{"compound": "SiMe3(NMe2) adsorbed on bare α-Al2O3(0001)", "system": "molecular adsorption, coverage 0.73 nm⁻²", "method": "r²SCAN+rVV10", "remark": "not checked against measurements", "adsorption energy (negative if bound) [eV]": -2.36}
{"compound": "antiparallel bilayer of CdI2-type PbCl2 on InSe with its upper layer shifted 5/6 of the cell's long diagonal from AbbA AcB stacking", "system": "sites lettered from the bottom, anions in capitals, strained to a common lattice, AbbA BaC is at 1/3", "method": "r²SCAN+rVV10", "remark": "not checked against measurements", "total energy relative to the AbbA BaC-stacked bilayer [meV per unit cell]": 53.35, "interlayer spacing d (between the facing atomic planes) [angstrom]": 3.475, "electrostatic potential step Δφ across the slab (vacuum above minus below) [mV]": 36.5}
{"compound": "OH-terminated amorphous SiO2 (4.1 OH nm⁻²)", "system": "reaction O-H* + MoO2Cl2 → O-MoO2Cl* + HCl at a full inhibitor layer of trimethoxy(propyl)silane (bound by Si(nPr)(OMe)3 + H* → SiC5H13O2* + CH4O; 2.8 per nm²), 1.45 nm² supercell, gas pressure 10 Pa", "method": "transition-state theory on ωB97M-V//r²SCAN+rVV10", "remark": "not checked against measurements; one patch of a glass that a learned potential made; the slab has a lower form; with estimated vibrations", "log10 of net reaction events per site per second at 250 °C, disregarding competing reactions": -8.6, "log10 of net reaction events per site per second at 400 °C, disregarding competing reactions": -7.0, "log10 of net reaction events per site per second at 550 °C, disregarding competing reactions": -5.9}
{"compound": "β-Si3N4", "system": "interstitial Au (Au_i), most stable configuration of each charge state", "method": "r²SCAN", "remark": "not checked against measurements", "relaxation volume of the defect with charge -1, electron chemical potential at the VBM [Å^3]": 5.5, "Ω_rel for q = -1 with E_F at the conduction-band minimum [Å^3]": 3.2, "rate of change of the formation energy with equibiaxial tensile strain in (001), charge -1, Fermi level at the top of the valence band [meV/%]": -157, "strain sensitivity of the charged-state formation energy at the VBM, q = -1, uniaxial tensile stress along [100], signed per unit tensile strain [meV/%]": -45}
{"compound": "amorphous In-Ga-Zn oxide (In:Ga:Zn = 1:2:1)", "system": "H atom (of a hydroxyl; nearest O at 0.984 and 1.70 Å; its O has Ga at 2.05 Å (which has 5 O), Ga at 2.20 Å (4 O), In at 2.40 Å (7 O)) at interstitial H (charge -1; as a hydroxyl; nearest metals Ga at 2.5 Å, Ga at 2.6 Å, Ga at 2.6 Å, Ga at 2.6 Å and In at 2.6 Å)", "method": "r²SCAN", "remark": "such values missed their lab check, which had only other elements; a learned potential made the glass; metals trap two of the electrons, and in HSE06 such forms are almost never as stable as charge +1", "²H quadrupolar coupling constant (C_Q) [MHz]": 0.225, "quadrupolar asymmetry": 0.04}
{"compound": "hydroxylated (111) surface of bixbyite In2O3 with 3.4 bridging OH groups per nm², following adsorption of 1.1 HF per nm²", "system": "in-plane supercell area: 1.78 nm2", "method": "r²SCAN+rVV10", "remark": "a rebuilt layer, which a real surface needn't reach; from a provisional projection", "avg. ICOHP (In–O back bonds, intact), before modification, surface In binding 1 added F [eV]": -3.59, "final-state average ICOHP of the unbroken back bonds to O of surface In atoms having 1 added F neighbors [eV]": -3.33}
{"compound": "the gas-phase reaction SiMe3Br → SiMe2Br + Me", "method": "a collision-limit estimate on CCSD(T)//PBE0-D3(BJ)", "remark": "not checked against measurements", "maximum possible log10 k∞ at 200 °C, k∞ in s⁻¹": -23.3, "maximum possible log10 k∞ at 300 °C, k∞ in s⁻¹": -15.9, "maximum possible log10 k∞ at 400 °C, k∞ in s⁻¹": -10.8}
{"compound": "H_i defect in amorphous In-Ga oxide, cation ratio In:Ga = 2:1", "system": "averaged across samples, E_F at the CBM, relative to half the H2 energy", "method": "HISS", "remark": "a learned potential made the glass; not checked against measurements", "formation energy at the most stable site in charge state +1 [eV]": -1.01, "formation energy of the charge -1 defect at its most stable site, with only hydrides counted in the -1 state [eV]": 0.44}
{"compound": "vacuum-separated HfO2 (010) slab containing 4 cation planes and constructed from the antipolar orthorhombic structure (space group Pbca)", "system": "10.0 x 5.2 x 5.0 Å reference cell for hkl, uncovered surfaces", "method": "HSE06 on r²SCAN+rVV10 geometries", "remark": "not checked against measurements; it may have no barrier to the lower form; only metastable; the k-mesh can miss a band edge", "E_ea relative to the bulk conduction-band edge (mean of both sides) [eV]": 3.95}
{"compound": "amorphous silicon nitride with 20 at.% incorporated H (SiN:H, simulated as Si44N62H26)", "system": "reaction Si-H + H2O → Si-OH + H2 of one molecule with one Si-H bond, one 1.48 Å bond chosen for a low-energy saddle point, first coordination shell 1 H + 3 N around the attacked Si and 1 Si around the leaving H", "method": "r²SCAN+rVV10", "remark": "barely checked against measurements; the glass is a bond-switching model; other bonds change too; probably about 0.2 eV too low, to judge by coupled cluster on molecules", "transition-state energy relative to the gas-phase molecule and pristine glass [eV]": 0.88, "activation energy relative to the molecule's lowest-energy state next to the bond [eV]": 1.68}
{"compound": "mono-Cl-terminated Si(100)-(2×1) (one Cl bonded to each dimer atom)", "system": "etch step (*Si)2SiCl2 → the surface without it + SiCl2(g) (SiCl2 leaving; once the site has reacted with 1 HCl), in-plane supercell area: 1.18 nm2", "method": "transition-state theory on HSE06-D3(BJ)//r²SCAN+rVV10 with a ωB97M-V cluster correction", "remark": "r2SCAN+rVV10 missed its lab check on barriers; includes the strain of a crowded layer; the products lie above the transition state", "log10 of the rate constant for crossing the barrier (in s⁻¹) at 25 °C": -30.1, "log10 of the rate constant for crossing the barrier (in s⁻¹) at 250 °C": -11.3, "log10 of the rate constant for crossing the barrier (in s⁻¹) at 600 °C": -1.3}
{"compound": "the fourth intermediate in the aqueous cleavage of the Si-O bond of Si(NHSiH3)2(OH)-OSiH3 (a cluster model of silicon oxynitride) by H3PO4", "system": "3 further explicit waters, etchant at 1 mol/L, associative path; at this point: adduct", "method": "ωB97M-V/SMD//B3LYP-D4", "Wiberg bond order between the central Si and the leaving O": 0.53, "central Si atomic charge (IAO) [e]": 1.77, "charge of the departing O atom in the intrinsic atomic orbital basis [e]": -0.99}